crystal; case; theory; result
transition state of the gas-phase silylation Rh(Me-amd)(CO)2 + Si2H6 → Rh(SiH3)(CO)2 + SiH3N(C(CH3)(NCH3))(CH3); "singlet path, step 1 of 2; Me-amd: N,N'-dimethylacetamidinate"; ωB97X-D3(BJ); "distance between the Rh and N atoms whose bond is broken in the reaction 2.06 Å; Rh-N MBO (bond broken on reaction) 0.90; length of the Si-Si bond cleaved in the reaction 2.42 Å; Mayer bond index of the scissile Si–Si bond 0.77; Rh–Si distance (bond formed in the reaction) 2.60 Å; Rh-Si MBO (bond formed on reaction) 0.38"
gas-phase silylation Rh(Me-amd)(CO)2 + Si2H6 → Rh(SiH3)(CO)2 + SiH3N(C(CH3)(NCH3))(CH3); Me-amd: N,N'-dimethylacetamidinate; ωB97X-D3(BJ); "distance between the Rh and N atoms of the reacting bond in the first reactant 2.07 Å; Mayer bond order (MBO) of the reactive Rh–N bond in the first reactant 0.93; Hirshfeld partial charge on the Rh atom of the first reactant 0.22 e; length of the reacting Si–Si bond in the second reactant 2.33 Å; order of the reacting silicon-silicon bond in the second reactant from Mayer analysis 0.95; partial atomic charge (Hirshfeld) on the reacting silicon of the second reactant 0.2 e"